Simulation summary

RPBE//r2SCAN+rVV10 predicts that the etch step (*O)3SiF + CH3F(g) → (*O)2SiF2 + *OCH3 (CH3F breaking the Si-O back bond) on amorphous SiO2 with a surface OH density of 4.1 nm⁻² (central Si with r(Si–F) = 1.58 Å and r(Si–O) = 1.60, 1.61, 1.63 Å before reaction, scissile bond 1.63 Å, A_cell = 1.45 nm²) (remark: not checked against measurements; one patch of a glass that a learned potential made; one site of one small amorphous model; the reference surface relaxed to a lower form; the surface is metastable, as it has a lower form) has an adsorption energy of the pre-reaction complex (negative if exothermic) of 0.15 eV and an energy of the product state with respect to the non-interacting reactants of -1.11 eV.
r2SCAN+rVV10 gives the etch step (*Si)SiF3 + H2O(g) → *SiH + SiF3(OH)(g) (H2O breaking the last Si-Si back bond; once the site has reacted with 2 HF) on H/Si(110) at a coverage of one H on every top-layer Si atom (supercell cross-section 1.25 nm²) (remark: not checked against measurements) an adsorption energy of the pre-reaction complex (negative if exothermic) of -0.16 eV.